Computed values

With SCAN+rVV10, we obtain for a neutral vacancy on the tellurium sublattice (next to 1 Cu and 2 Pt) in CuPtTe4 (space group P2/m) (48-atom host supercell) a density of electronic states g(E) within roughly 0.4 eV on either side of the Fermi level of 0.464 states/eV per atom.

With PET-OMat-S (machine-learned potential), we obtain for a cerium substitutional on yttrium in tetragonal yttrium disilicide (1 out of 10) a substitution energy of -0.40 eV.

Calculations on a (111) slab of Sn2NiLa6 (space group Fm-3m) (11.7 Å slab) with HSE06 yield a density of electronic states g(E) within roughly 0.2 eV on either side of the Fermi level of 1.047 states/eV per atom.

Calculations on a nickel substitutional on germanium in Hf5Ge3 (space group P6_3/mcm) (1 out of 12) with SevenNet-l3i5 (machine-learned potential) yield a substitution energy of 0.94 eV.

Calculations on a bismuth substitutional on selenium in silver indium diselenide (AgInSe2) (space group R-3m) (1 out of 26) with r²SCAN (remark: doubtful: it includes the strain energy of another functional's geometry) yield a substitution energy of 1.90 eV.

Calculations on a neutral Mn vacancy in Hf2MnIr (space group Fm-3m) (32-atom cell) with HSE06 yield a density of electronic states g(E) within roughly 0.4 eV on either side of the Fermi level of 0.170 states/eV per atom.

Calculations on a neutral vacancy on the oxygen sublattice (site 2 of 8) in TiZrGe2O8 (space group Cm) (36-atom cell, μi = μi(pure element)) with MACE-MPA-0 (machine-learned potential) yield a formation enthalpy of 2.72 eV.

With SevenNet-0 (machine-learned potential), we obtain for a neutral calcium interstitial in Y2La9Ca (space group P4/mmm) (24-atom cell, μi = μi(pure element)) a formation enthalpy of 2.28 eV.

Calculations on a (100) slab of Bi3InTe4 (space group I4/mmm) (6.4 Å slab) with HSE06 (remark: doubtful: it includes the strain energy of another functional's geometry) yield a surface energy γ of 0.20 J/m2.

With r2SCAN+rVV10, we obtain for a sheet of W2SnTe2S2Se2 (remark: doubtful: it includes the strain energy of another functional's geometry) a ΔE_mix vs. isostructural 2D W2SnS4Se2 and 2D W2SnTe4Se2 of -13.36 meV atom⁻¹.

Calculations on a tin substitutional on bismuth in BiInPt5 (space group P4/mmm) (1 out of 4) with optB88-vdW (remark: doubtful: it includes the strain energy of another functional's geometry) yield a substitution energy of -1.06 eV.

Calculations on Al2Cu2Ag3 (space group R3m) with r²SCAN yield a cell length a of 2.832 Å and a c of 45.83 Å.